Formula & System & Method & Remark & ΔE$_{r}$ (each adsorbed species calculated separately) [eV] \\
\hline
reaction MoCp2Cl2* + O* → Mo(cyclo[CCHCHCHCH])CpCl2* + OH* on Mo(110) & - & rev-vdW-DF2 & this method puts whole depositions too far uphill & -2.70 \\
CH$_{2}$C(C)CH(a) → CH$_{2}$CC(a) + CH(a) on oxygen-precovered ruthenium (0001) at 3.9 O nm⁻² & slab area 1.02 × 10⁻¹⁴ cm² per cell & RPBE//rev-vdW-DF2 & not checked against measurements & -0.24 \\